DFT results

[r2SCAN+U and HSE06] AlCr2VO6 (R3) (remark: signs depend on the cell's orientation): piezoelectric strain tensor component d11 = 1.0 pC/N, piezoelectric strain tensor component d14 = 0.5 pC/N, piezoelectric strain tensor component d15 = 0.4 pC/N, piezoelectric strain tensor component d22 = -0.5 pC/N, piezoelectric strain tensor component d31 = -0.9 pC/N, piezoelectric strain tensor component d33 = 0.3 pC/N
[r2SCAN+rVV10 and r2SCAN] Bi3InSe6 (R3m) (remark: signs depend on the cell's orientation): piezoelectric strain tensor component d15 = -52.8 pC/N, piezoelectric strain tensor component d22 = 38.3 pC/N, piezoelectric strain tensor component d31 = -1.2 pC/N, piezoelectric strain tensor component d33 = -2.8 pC/N